Relaxed structures from a DFT study of these cases:
- W on Zn's site with added H near the interface of amorphous Al2O3 on amorphous InGaZn4O7
- W on Zn's site near the interface of amorphous Al2O3 on amorphous InGaZn4O7

They can include metastable forms and reference structures, such as a clean host or a free molecule. Learned potentials proposed many of the starting structures, and made any amorphous part.

A periodic cell (Al52Ga11HIn11O155WZn43, charge +2, net moment 1 μB), relaxed in r2SCAN:
274
Lattice="11 0 0 0 11 0 0 0 25.5228" pbc="T T T"
Al 3.636 1.373 0.012
Zn 3.556 4.399 0.035
Zn 0.567 1.358 0.177
O 5.519 3.925 0.173
O 8.565 7.746 0.184
Al 10.688 4.581 0.352
Zn 2.243 7 0.427
Zn 10.515 7.893 0.439
Zn 5.102 8.657 0.397
Ga 6.654 0.496 0.522
O 7.008 9.726 0.6
In 7.564 5.814 0.674
O 3.221 8.871 0.799
Zn 8.622 2.325 1.406
O 2.992 5.591 1.438
O 6.019 7.201 1.433
O 3.925 1.903 1.679
O 10.424 1.559 1.802
O 6.873 1.375 2.124
O 7.749 3.986 2.058
O 10.844 4.459 2.148
O 0.895 7.589 2.09
In 7.748 8.441 2.138
In 5.697 3.19 2.255
Zn 4.471 6.504 2.363
Zn 1.357 5.672 2.581
O 8.711 6.595 2.579
Zn 2.376 8.888 2.625
Zn 10.672 10.887 2.733
Ga 3.054 0.956 3.019
O 9.545 9.338 2.984
O 1.662 10.685 2.976
Zn 0.33 2.76 3.16
O 4.884 4.863 3.308
Zn 10.487 7.643 3.487
In 8.947 4.795 3.626
O 3.804 7.891 3.61
O 6.971 9.583 3.677
Zn 6.337 0.597 3.825
O 4.407 10.959 3.77
O 2.145 2.391 3.851
O 5.428 2.474 4.402
Zn 5.242 8.987 4.39
O 1.944 5.44 4.452
In 3.447 3.839 4.632
Ga 8.675 9.999 4.635
O 10.194 3.343 4.717
O 10.305 0.163 4.774
Zn 5.767 5.755 4.792
O 0.975 8.394 4.805
O 9.951 6.341 5.044
Zn 1.105 10.352 4.995
Zn 2.63 7.255 5.052
O 7.572 4.986 5.27
O 7.682 0.442 5.353
O 6.396 7.388 5.518
Zn 4.333 0.6 5.629
Zn 9.405 1.603 5.845
In 0.361 4.833 5.756
Ga 8.163 6.846 5.889
O 8.924 8.672 5.921
O 2.453 0.257 6.092
O 4.663 4.679 6.071
In 6.44 3.253 6.159
O 5.014 9.759 6.189
In 10.829 8.004 6.541
Zn 1.429 1.697 6.695
O 1.826 3.585 6.69
O 3.292 7.67 6.818
Zn 6.631 10.771 6.871
O 5.42 1.456 7.051
O 8.194 2.467 7.149
Zn 5.334 8.076 7.121
Zn 2.922 9.615 7.244
O 0.55 6.189 7.448
O 10.73 1.484 7.539
O 0.917 9.379 7.593
O 8.658 6.759 7.74
Zn 4.644 5.117 7.942
O 6.187 3.986 8.246
Zn 2.3 6.843 8.217
O 6.796 9.68 8.445
Zn 4.188 1.222 8.518
Zn 9.699 2.844 8.489
Ga 1.928 3.813 8.54
O 5.629 6.751 8.483
Zn 0.072 10.827 8.488
Zn 6.95 2.248 8.701
Zn 7.271 5.562 8.74
O 3.867 10.324 8.829
Zn 10.214 5.706 8.883
In 8.313 8.419 9.035
O 2.657 2.218 9.081
O 3.08 5.136 9.104
O 8.766 4.437 9.324
O 0.365 3.996 9.478
O 9.528 10.046 9.614
O 5.658 1.391 9.933
O 2.328 7.679 9.925
Zn 5.684 10.256 10.002
O 8.602 1.958 10.095
O 1.132 10.954 10.18
O 10.338 7.027 10.339
Zn 5.533 7.352 10.294
O 7.519 7.135 10.501
In 2.83 9.613 10.496
Ga 8.518 0.231 10.695
In 2.039 1.699 10.99
Ga 8.389 3.636 10.981
Ga 1.005 7.189 11.049
Zn 3.47 5.15 11.054
O 4.731 8.903 11.157
Zn 10.853 9.894 11.176
Ga 5.402 2.453 11.373
O 6.627 3.83 11.434
Zn 0.262 4.34 11.435
O 7.101 10.381 11.385
O 3.323 0.262 11.751
O 3.792 3.312 11.833
O 4.877 6.237 11.789
Zn 8.941 6.836 11.783
O 9.437 4.852 11.947
O 1.668 5.687 12.027
O 0.895 8.651 12.132
O 0.517 2.523 12.151
O 9.614 10.97 12.215
Zn 6.262 5.292 12.672
Zn 4.805 7.977 12.871
Ga 10.112 1.542 12.996
Zn 7.698 9.552 12.986
O 5.417 1.59 13.131
O 8.508 2.462 13.067
Al 3.954 0.504 13.322
O 8.925 8.032 13.465
Zn 9.084 4.401 13.822
Al 2.067 6.068 13.785
Zn 10.853 8.399 13.802
O 3.179 7.471 13.903
O 3.028 1.811 14.021
W 4.327 3.325 13.992
O 7.643 5.674 14.077
O 6.347 8.434 14.094
Ga 7.189 1.804 14.243
Zn 1.274 2.695 14.211
O 2.638 4.426 14.345
O 4.177 10.048 14.282
O 0.016 1.172 14.488
O 10.704 3.923 14.545
O 5.034 5.286 14.487
O 0.614 6.729 14.524
O 6.282 3.378 14.608
H 4.487 6.084 14.573
O 7.171 10.863 14.582
O 1.177 9.619 14.71
Al 7.693 7.373 14.902
Al 2.807 8.947 14.874
Al 5.729 9.859 15.253
Al 6.628 4.958 15.5
Al 0.262 10.865 15.576
O 8.049 1.773 15.944
O 9.618 10.14 15.946
O 4.244 3.215 16.042
O 6.492 6.614 16.124
Al 8.104 0.045 16.181
Al 10.79 3.85 16.258
O 2.404 6.017 16.327
Al 0.705 6.668 16.276
O 8.95 7.419 16.294
O 1.436 3.134 16.366
Al 2.806 4.226 16.352
O 5.341 0.29 16.541
O 3.207 8.756 16.532
O 7.91 4.413 16.657
O 6.508 9.09 16.661
O 10.597 5.482 16.917
O 0.857 0.407 17.067
Al 4.811 1.895 17.125
O 0.471 8.236 17.095
Al 9.77 8.778 17.09
O 9.985 2.86 17.368
Al 8.112 2.727 17.484
Al 8.848 5.72 17.524
Al 1.517 1.87 17.664
Al 6.346 7.502 17.714
Al 3.371 6.257 17.846
Al 2.05 8.865 17.824
O 7.715 10.986 17.899
O 3.265 1.554 17.963
O 6.2 2.635 18.038
Al 6.042 10.323 18.011
O 3.136 4.523 18.114
O 5.014 6.444 18.382
O 7.703 6.657 18.558
O 2.41 7.363 18.699
O 9.549 9.465 18.705
O 5.723 8.829 18.962
O 2.296 10.149 18.955
O 8.732 1.989 19.133
O 1.109 2.865 19.074
O 9.201 4.681 19.071
Al 10.19 3.137 19.192
Al 8.947 0.206 19.289
O 5.183 0.301 19.353
Al 3.401 0.482 19.379
Al 5.844 3.095 19.711
Al 2.535 4.066 19.762
O 1.134 5.367 20.049
O 6.505 4.698 20.082
Al 8.171 5.679 20.135
Al 5.249 5.922 20.09
Al 10.017 8.588 20.134
O 4.034 2.982 20.18
O 0.735 8.496 20.24
O 10.694 0.332 20.298
Al 1.933 7.068 20.392
O 9.324 7.068 20.458
Al 1.213 10.227 20.504
O 3.627 5.529 20.624
Al 4.988 8.655 20.571
O 7.814 10.774 20.61
Al 6.194 0.353 20.937
O 2.479 0.499 20.889
O 10.464 3.127 21.012
O 3.29 8.343 21.021
O 6.085 2.098 21.165
O 5.872 7.196 21.152
Al 0.501 4.493 21.43
O 5.303 9.995 21.642
Al 10.75 1.509 21.708
O 9.576 9.229 21.721
Al 4.464 2.584 21.899
O 2.135 3.846 21.926
O 8.397 5.584 22.016
O 1.837 6.651 22.158
Al 9.053 7.319 22.21
Al 8.446 10.5 22.292
O 0.968 10.138 22.436
Al 3.3 5.34 22.491
O 9.253 1.155 22.567
Al 2.377 0.369 22.669
O 4.053 1.137 22.808
O 4.737 4.086 22.819
Al 3.001 8.073 22.791
O 1.092 1.69 22.942
O 6.848 0.33 22.989
O 10.778 4.874 23.002
O 7.649 7.979 22.997
O 4.24 6.821 23.142
Al 5.999 7.24 23.078
O 10.456 7.516 23.31
O 7.55 3.409 23.404
Al 8.945 4.616 23.353
Al 10.634 9.337 23.424
Al 5.086 10.548 23.403
O 3.289 9.841 23.505
Al 7.896 1.692 23.558
Al 1.656 3.303 23.742
Al 0.835 6.371 23.693
Al 6.05 4.251 24.018
O 8.979 9.97 23.96
O 2.291 5.083 24.054
O 5.767 8.87 24.102
O 6.571 5.906 24.197
O 1.967 7.861 24.257
Al 7.714 8.89 24.579
O 3.056 2.756 24.7
Al 2.137 9.578 25.024
O 5.059 0.402 25.107
O 0.43 3.188 25.105
O 9.077 4.735 25.14
O 0.318 9.533 25.137
O 8 1.493 25.28
O 2.185 0.353 25.417
O 0.365 6.145 25.452

A periodic cell (Al52Ga11HIn11O155WZn43, charge +3), relaxed in r2SCAN:
274
Lattice="11 0 0 0 11 0 0 0 25.5228" pbc="T T T"
Al 3.626 1.374 0.017
Zn 3.551 4.4 0.029
Zn 0.558 1.355 0.163
O 5.518 3.93 0.173
O 8.555 7.737 0.188
Al 10.682 4.581 0.355
Zn 2.24 6.991 0.417
Zn 10.508 7.89 0.423
Zn 5.099 8.659 0.393
Ga 6.65 0.494 0.519
O 7 9.722 0.601
In 7.551 5.811 0.661
O 3.22 8.865 0.797
Zn 8.617 2.329 1.395
O 2.988 5.587 1.438
O 6.02 7.196 1.436
O 3.902 1.913 1.689
O 10.421 1.564 1.802
O 6.866 1.377 2.121
O 7.752 3.994 2.057
O 0.896 7.584 2.088
In 7.741 8.44 2.135
In 5.699 3.193 2.242
O 10.841 4.458 2.157
Zn 4.464 6.508 2.353
Zn 1.358 5.673 2.58
O 8.73 6.61 2.61
Zn 2.372 8.879 2.613
Zn 10.658 10.884 2.713
Ga 3.043 0.952 3.021
O 9.537 9.341 2.981
O 1.654 10.68 2.968
Zn 0.332 2.754 3.154
O 4.885 4.868 3.299
Zn 10.47 7.631 3.462
In 8.957 4.79 3.621
O 3.8 7.888 3.611
O 6.961 9.582 3.674
Zn 6.321 0.603 3.822
O 4.394 10.965 3.786
O 2.132 2.367 3.905
O 5.428 2.489 4.388
Zn 5.236 8.987 4.383
O 1.954 5.423 4.452
In 3.47 3.832 4.614
Ga 8.664 9.993 4.628
O 10.207 3.337 4.726
O 10.301 0.156 4.769
Zn 5.768 5.755 4.777
O 0.969 8.37 4.797
Zn 1.095 10.32 4.957
O 9.964 6.325 5.067
Zn 2.632 7.247 5.05
O 7.673 0.441 5.346
O 7.575 4.984 5.26
O 6.391 7.381 5.518
Zn 4.294 0.567 5.648
Zn 9.388 1.595 5.822
In 0.381 4.817 5.757
Ga 8.157 6.836 5.876
O 8.916 8.664 5.914
O 2.411 0.208 6.106
In 6.429 3.255 6.149
O 4.663 4.683 6.072
O 5.006 9.746 6.191
In 10.816 7.955 6.517
Zn 1.389 1.705 6.56
O 1.828 3.566 6.719
O 3.285 7.652 6.826
Zn 6.611 10.778 6.857
O 5.388 1.461 7.038
O 8.193 2.466 7.132
Zn 5.311 8.057 7.104
Zn 2.891 9.593 7.272
O 10.741 1.461 7.513
O 0.567 6.153 7.459
O 0.904 9.265 7.641
O 8.671 6.759 7.729
Zn 4.658 5.132 7.942
O 6.199 3.992 8.243
Zn 2.29 6.849 8.238
Zn 0.03 10.769 8.396
Zn 4.186 1.215 8.527
Zn 9.715 2.825 8.458
O 5.653 6.769 8.493
O 6.78 9.72 8.453
Ga 1.958 3.796 8.562
Zn 6.963 2.245 8.677
Zn 7.292 5.556 8.723
O 3.846 10.326 8.845
Zn 10.253 5.703 8.896
In 8.27 8.42 8.978
O 3.105 5.133 9.122
O 2.749 2.272 9.204
O 8.809 4.44 9.282
O 0.397 3.948 9.512
O 9.498 10.021 9.579
O 5.684 1.403 9.925
O 2.421 7.623 9.981
Zn 5.695 10.295 10.013
O 8.643 1.96 10.075
O 1.093 10.834 10.091
Zn 5.56 7.426 10.284
O 10.409 7.006 10.36
O 7.55 7.145 10.502
In 2.84 9.597 10.525
Ga 8.536 0.234 10.678
In 1.829 1.581 10.891
Ga 8.455 3.645 10.938
Zn 3.514 5.26 11.054
Ga 1.067 7.167 11.087
Zn 10.806 9.779 11.105
O 4.753 8.962 11.19
Ga 5.472 2.476 11.36
O 6.711 3.848 11.426
O 7.108 10.436 11.406
Zn 0.301 4.346 11.455
O 3.205 0.308 11.784
O 4.947 6.306 11.793
Zn 8.992 6.861 11.771
O 9.469 4.855 11.939
O 4.092 3.569 12.078
O 1.721 5.666 12.067
O 0.93 8.657 12.125
O 0.513 2.518 12.173
O 9.664 10.957 12.169
Zn 6.403 5.401 12.556
Zn 4.818 8.003 12.895
Ga 10.113 1.509 13.009
Zn 7.702 9.561 12.978
O 5.412 1.596 13.133
O 8.521 2.442 13.087
Al 3.942 0.521 13.315
O 8.942 8.051 13.451
Zn 9.097 4.391 13.806
Al 2.087 6.056 13.838
Zn 10.872 8.41 13.8
O 3.196 7.465 13.921
O 3.078 1.881 14.049
W 4.372 3.322 14.028
O 7.66 5.694 14.056
O 6.361 8.453 14.093
Ga 7.197 1.782 14.237
Zn 1.265 2.708 14.221
O 4.171 10.066 14.275
O 2.661 4.404 14.386
O 0.036 1.17 14.494
O 6.285 3.405 14.511
O 5.025 5.255 14.505
O 0.617 6.732 14.525
O 10.713 3.937 14.552
H 4.47 6.049 14.596
O 7.171 10.865 14.581
O 1.181 9.624 14.711
Al 7.709 7.401 14.901
Al 2.809 8.951 14.881
Al 5.726 9.871 15.26
Al 6.648 4.993 15.47
Al 0.26 10.859 15.587
O 9.61 10.151 15.948
O 8 1.782 15.951
O 4.226 3.179 16.049
O 6.494 6.634 16.102
Al 8.091 0.049 16.194
Al 10.783 3.848 16.268
O 2.391 6.013 16.323
Al 0.69 6.674 16.282
O 8.957 7.428 16.283
O 1.426 3.119 16.375
Al 2.791 4.215 16.373
O 5.335 0.284 16.545
O 3.21 8.764 16.537
O 7.894 4.417 16.635
O 6.518 9.099 16.66
O 10.586 5.482 16.919
O 0.852 0.395 17.079
O 0.468 8.246 17.09
Al 9.766 8.787 17.094
Al 4.803 1.873 17.158
O 9.962 2.855 17.363
Al 8.093 2.733 17.495
Al 8.839 5.717 17.523
Al 1.503 1.859 17.681
Al 6.339 7.507 17.71
Al 3.361 6.258 17.846
Al 2.047 8.87 17.828
O 7.707 10.996 17.908
O 3.251 1.548 17.976
O 6.188 2.646 18.041
Al 6.04 10.321 18.021
O 3.128 4.523 18.118
O 5.009 6.44 18.368
O 7.696 6.659 18.546
O 2.399 7.363 18.696
O 9.539 9.468 18.706
O 5.709 8.827 18.958
O 2.294 10.147 18.964
O 8.718 1.994 19.14
O 1.091 2.868 19.075
O 9.179 4.675 19.061
Al 10.176 3.136 19.197
Al 8.942 0.21 19.299
O 5.179 0.31 19.35
Al 3.395 0.478 19.394
Al 5.835 3.1 19.72
Al 2.527 4.069 19.774
O 1.122 5.368 20.049
O 6.497 4.704 20.081
Al 8.161 5.679 20.135
Al 5.24 5.927 20.084
Al 10.006 8.588 20.135
O 4.026 2.981 20.183
O 0.724 8.497 20.239
O 10.685 0.336 20.299
Al 1.921 7.07 20.391
O 9.311 7.068 20.454
Al 1.203 10.226 20.509
O 3.619 5.531 20.619
Al 4.976 8.658 20.571
O 7.806 10.771 20.614
Al 6.189 0.357 20.945
O 2.465 0.504 20.895
O 10.451 3.13 21.016
O 3.278 8.344 21.019
O 5.863 7.199 21.148
O 6.076 2.102 21.172
Al 0.491 4.495 21.43
O 5.289 10 21.64
Al 10.741 1.511 21.712
O 9.569 9.226 21.723
Al 4.453 2.583 21.904
O 2.128 3.847 21.922
O 8.394 5.581 22.015
O 1.828 6.651 22.158
Al 9.045 7.317 22.21
Al 8.438 10.496 22.295
O 0.959 10.139 22.439
Al 3.292 5.343 22.489
O 9.245 1.152 22.568
Al 2.367 0.37 22.675
O 4.044 1.137 22.813
O 4.727 4.087 22.819
Al 2.99 8.074 22.79
O 1.081 1.692 22.948
O 6.838 0.329 22.99
O 10.774 4.87 23.006
O 7.641 7.977 22.997
O 4.232 6.823 23.139
Al 5.99 7.242 23.074
O 10.446 7.513 23.315
O 7.544 3.409 23.406
Al 8.941 4.612 23.352
Al 10.626 9.336 23.424
Al 5.076 10.549 23.404
O 3.28 9.841 23.508
Al 7.888 1.692 23.556
Al 1.648 3.305 23.743
Al 0.827 6.369 23.692
Al 6.043 4.251 24.012
O 8.97 9.966 23.963
O 2.285 5.083 24.054
O 5.761 8.871 24.1
O 6.56 5.906 24.194
O 1.956 7.861 24.257
Al 7.705 8.886 24.578
O 3.048 2.755 24.702
Al 2.131 9.575 25.024
O 5.05 0.403 25.115
O 0.424 3.189 25.111
O 9.07 4.732 25.142
O 0.31 9.533 25.14
O 7.996 1.491 25.279
O 2.178 0.349 25.424
O 0.359 6.142 25.455

A periodic cell (Al52Ga11HIn11O155WZn43, charge +2, net moment 3 μB), relaxed in r2SCAN:
274
Lattice="11 0 0 0 11 0 0 0 25.5228" pbc="T T T"
Al 3.608 1.358 0.071
Zn 3.561 4.393 0.068
Zn 0.538 1.325 0.241
O 5.518 3.909 0.174
O 8.544 7.74 0.181
Al 10.675 4.568 0.375
Zn 2.216 6.986 0.438
Zn 10.497 7.892 0.445
Zn 5.077 8.639 0.419
Ga 6.625 0.496 0.533
O 6.984 9.725 0.609
In 7.543 5.795 0.68
O 3.2 8.852 0.821
Zn 8.605 2.305 1.433
O 6.009 7.184 1.44
O 2.981 5.587 1.457
O 3.926 1.888 1.726
O 10.4 1.544 1.847
O 6.851 1.373 2.136
O 7.737 3.978 2.076
O 0.881 7.578 2.057
In 7.738 8.432 2.144
O 10.843 4.457 2.165
In 5.678 3.185 2.283
Zn 4.461 6.496 2.386
Zn 1.356 5.669 2.617
O 8.722 6.592 2.581
Zn 2.343 8.871 2.679
Zn 10.701 10.881 2.813
O 9.531 9.339 2.983
O 1.661 10.669 3.044
Ga 3.039 0.937 3.071
Zn 0.334 2.756 3.177
O 4.879 4.854 3.336
Zn 10.474 7.635 3.466
In 8.957 4.792 3.637
O 3.802 7.874 3.636
O 6.952 9.552 3.688
Zn 6.33 0.56 3.822
O 4.416 10.947 3.788
O 2.14 2.397 3.867
Zn 5.212 8.998 4.431
O 5.374 2.46 4.463
O 1.947 5.424 4.48
Ga 8.658 9.989 4.64
O 10.202 3.34 4.73
In 3.443 3.829 4.683
O 0.98 8.341 4.739
O 10.29 0.141 4.808
Zn 5.732 5.798 4.815
O 9.963 6.311 5.064
Zn 2.636 7.243 5.094
O 7.553 5.021 5.246
Zn 1.071 10.294 5.178
O 7.654 0.429 5.351
Zn 4.364 0.678 5.639
O 6.369 7.407 5.585
Zn 9.4 1.601 5.826
In 0.386 4.795 5.801
Ga 8.146 6.848 5.886
O 8.922 8.659 5.906
O 2.51 0.31 6.116
O 4.66 4.711 6.104
In 6.433 3.298 6.163
O 4.983 9.791 6.217
In 10.828 7.923 6.486
Zn 1.426 1.692 6.726
O 1.889 3.57 6.739
O 3.292 7.685 6.856
Zn 6.595 10.812 6.883
O 5.408 1.493 7.146
O 8.19 2.502 7.076
Zn 5.33 8.123 7.196
O 0.878 9.502 7.268
Zn 2.967 9.651 7.285
O 10.719 1.499 7.54
O 0.629 6.197 7.46
O 8.71 6.801 7.716
Zn 4.688 5.138 7.984
O 6.248 4.036 8.248
Zn 2.393 6.773 8.265
Zn 9.674 2.913 8.402
O 6.743 9.703 8.448
Zn 0.015 10.769 8.399
Zn 4.134 1.17 8.6
Ga 1.999 3.727 8.609
O 5.623 6.786 8.563
Zn 6.918 2.251 8.659
Zn 7.314 5.628 8.757
Zn 10.32 5.755 8.916
In 8.314 8.494 8.921
O 3.932 10.262 8.907
O 2.556 2.086 9.196
O 3.158 5.036 9.189
O 8.845 4.537 9.268
O 0.404 3.982 9.46
O 9.502 10.087 9.554
O 8.536 2.069 9.94
O 5.633 1.413 9.961
O 2.619 7.549 9.996
O 1.178 10.584 9.983
Zn 5.825 10.338 10.091
O 10.575 7.089 10.336
O 7.61 7.198 10.421
Zn 5.621 7.39 10.386
In 2.954 9.558 10.62
Ga 8.738 0.419 10.703
In 1.577 1.363 10.918
Ga 8.487 3.702 10.92
Zn 3.56 5.271 11.138
Ga 1.218 7.212 11.107
Zn 10.763 9.705 11.162
Ga 5.532 2.535 11.346
O 4.907 8.99 11.316
O 6.731 3.922 11.375
Zn 0.46 4.412 11.364
O 7.284 10.654 11.448
O 10.294 0.621 11.695
Zn 9.057 6.974 11.677
O 3.177 0.331 11.884
O 9.617 4.839 11.855
O 5.039 6.247 11.948
O 4.034 3.459 11.97
O 1.777 5.73 12.139
O 1.296 8.773 12.069
O 0.841 2.736 12.278
O 9.461 8.762 12.57
Zn 6.572 5.342 12.718
O 8.446 2.317 12.87
Zn 7.706 9.516 12.894
Zn 4.789 7.919 12.958
Ga 10.228 1.939 13.051
O 5.541 1.608 13.18
Al 3.987 0.477 13.384
O 8.053 6.29 13.6
Zn 0.066 8.641 13.629
Zn 9.645 5.221 13.772
W 4.346 3.293 13.913
Al 1.926 6.072 13.997
O 3.152 7.422 14.029
Ga 7.236 1.725 14.062
O 6.441 8.455 14.096
Zn 1.468 2.631 14.228
O 0.177 6.712 14.171
O 6.069 4.191 14.309
O 2.741 4.434 14.301
O 0.168 1.117 14.357
O 3.234 1.728 14.36
O 10.514 3.687 14.422
O 4.212 9.987 14.372
O 7.237 10.817 14.575
O 1.272 9.586 14.877
Al 7.608 7.344 14.97
Al 2.876 8.874 15.014
H 4.143 6.398 15.245
Al 5.817 9.852 15.263
Al 0.333 10.935 15.574
O 7.821 1.879 15.843
O 1.706 5.973 15.928
O 9.107 7.744 15.875
Al 5.977 4.796 16.035
O 4.257 5.777 15.994
Al 0.074 6.765 16.002
O 9.675 10.355 15.984
Al 8.136 0.171 16.114
O 4.557 3.321 16.106
Al 10.714 3.779 16.143
O 6.644 6.477 16.136
Al 2.792 4.467 16.196
O 1.452 3.217 16.266
O 5.344 0.216 16.548
O 10.111 5.414 16.611
O 3.188 8.348 16.663
O 6.488 8.999 16.682
O 7.441 4.234 16.955
Al 9.714 8.926 17.04
O 0.861 0.534 17.054
Al 4.825 1.84 17.113
O 0.33 8.194 17.088
O 9.834 2.888 17.303
Al 3.491 6.538 17.548
Al 1.581 1.972 17.574
Al 7.955 2.578 17.558
Al 8.63 5.362 17.626
O 7.715 0.053 17.821
Al 6.413 7.496 17.776
O 3.274 1.549 17.921
O 3.046 4.772 17.926
Al 1.883 8.665 17.906
Al 6.065 10.3 18.031
O 6.143 2.436 18.175
O 5.056 6.496 18.409
O 7.796 6.639 18.506
O 2.391 7.213 18.699
O 9.453 9.45 18.702
O 2.229 10.078 18.847
O 1.091 2.959 18.936
O 5.85 8.819 19.023
O 8.742 1.944 19.147
Al 10.189 3.079 19.169
O 9.178 4.6 19.162
Al 8.93 0.176 19.315
Al 3.34 0.387 19.289
O 5.106 0.2 19.352
Al 2.508 4.21 19.53
Al 5.746 3.116 19.748
O 3.941 3.115 20.086
O 6.469 4.716 20.062
O 1.117 5.302 20.098
Al 5.194 5.94 20.105
O 0.711 8.443 20.13
Al 9.98 8.538 20.106
Al 8.164 5.646 20.207
O 10.658 0.283 20.268
Al 1.987 6.977 20.399
O 9.275 7.041 20.48
Al 1.172 10.175 20.452
O 3.561 5.585 20.628
Al 4.996 8.659 20.591
O 7.734 10.79 20.593
O 2.431 0.457 20.808
Al 6.107 0.375 20.961
O 10.537 3.027 20.976
O 3.272 8.347 21.006
O 5.901 2.106 21.17
O 5.852 7.185 21.176
Al 0.572 4.361 21.463
Al 10.736 1.429 21.719
O 9.532 9.214 21.683
O 5.263 9.991 21.675
Al 4.223 2.654 21.864
O 2.207 3.754 22.042
O 8.381 5.559 22.054
O 1.82 6.641 22.173
Al 9.02 7.307 22.229
Al 8.387 10.476 22.272
O 0.933 10.097 22.366
O 9.216 1.126 22.545
Al 3.285 5.341 22.539
Al 2.342 0.333 22.615
O 3.961 1.151 22.767
O 4.715 4.108 22.806
Al 2.963 8.08 22.795
O 6.807 0.339 22.98
O 1.064 1.631 22.961
O 10.785 4.807 22.991
O 7.615 7.975 23.005
Al 5.967 7.237 23.106
O 4.209 6.838 23.153
O 10.436 7.5 23.294
O 7.543 3.386 23.4
Al 8.951 4.578 23.373
Al 10.607 9.324 23.408
Al 5.042 10.561 23.42
O 3.237 9.853 23.512
Al 7.879 1.67 23.57
Al 0.816 6.354 23.701
Al 1.647 3.266 23.808
O 8.945 9.955 23.934
Al 6.032 4.229 24.007
O 2.274 5.084 24.098
O 5.735 8.873 24.118
O 6.539 5.891 24.202
O 1.938 7.86 24.266
Al 7.685 8.888 24.59
O 3.049 2.741 24.75
O 5.032 0.416 25.102
O 0.407 3.156 25.14
O 0.289 9.541 25.107
Al 2.112 9.573 25.058
O 9.064 4.713 25.151
O 7.987 1.474 25.291
O 0.324 6.132 25.444
O 2.164 0.332 25.515
